{"compound": "rock-salt PbSe", "space_group": "Fm-3m", "method": "LDA", "compression modulus [GPa]": 58, "lab value": "bulk modulus = 47.7 GPa (cubic, from elastic constants)"}
{"compound": "RuTl3", "space_group": "P42/mnm", "method": "PET-OMat-S (machine-learned potential)", "compression modulus [GPa]": 67}